Computed values

At the r2SCAN meta-GGA level, the point defect Hf_{Pt}× in Hf2PtAl2 (space group P4/mbm) (40-atom simulation cell) shows an average outward displacement of the defect's nearest neighbors of 0.160 Å and a largest displacement magnitude among host-lattice atoms of 0.332 Å.